{"formula": "amorphous oxide of In and Ga in the atomic ratio 1:5", "case": "O atom (neighbours Ga at 1.89 Å (which has 4 O), Ga at 1.92 Å (4 O), Ga at 1.94 Å (4 O)), quenched sample no. 4, free of defects", "xc": "LAK ΔSCF on r2SCAN geometries", "remark": "not checked against measurements; a learned potential made the glass", "O 1s BE shift vs. mean O BE of the defect-free film [eV]": 0.97}
{"formula": "amorphous HfO2 with 6.7 OH per nm²", "case": "F atom (bonded to S; F-S 1.57 Å; one of 2 alike) of intact adsorbed SF4, coverage 0.84 per nm²", "xc": "r2SCAN ΔSCF on r2SCAN+rVV10 geometries", "remark": "not checked against measurements; one small patch, and a learned potential made the glass; less sure, as electrons probably drifted into a level that the hole pulls down", "F 1s CLS relative to the F atom bonded to S in gas-phase SF4, d(F–S) 1.56 Å [eV]": -2.11, "final-state (screening) part of the F 1s shift (relative to F bonded to S in gaseous SF4, F-S 1.56 Å) [eV]": -1.93}
{"formula": "reaction cyclo[CH(SiCl)CHCHCHCH]* → cyclo[CH(Si)CHCHCHCH]* + Cl* on Si-terminated HfSi(210) (axes b < c < a)", "xc": "RPBE//rev-vdW-DF2", "remark": "not checked against measurements", "energy change of the surface reaction, each species adsorbed on its own [eV]": 0.05}
{"formula": "hydroxylated wurtzite ZnO(0001) surface with 5.6 OH per nm² in bridge sites", "case": "O atom (in C4H9O; bonded to C, and to 2 Zn of the surface) of the adsorbed product of the step OH* + tBuOH → OtBu* + H2O, surface concentration Γ = 0.92 nm⁻²", "xc": "HSE06 ΔSCF on r2SCAN+rVV10 geometries", "remark": "not checked against measurements; the slab has an unscreened polarization field; the product may have lower forms", "core-level O 1s binding-energy shift (relative to O bonded to H and C in gaseous tBuOH) [eV]": -4.35}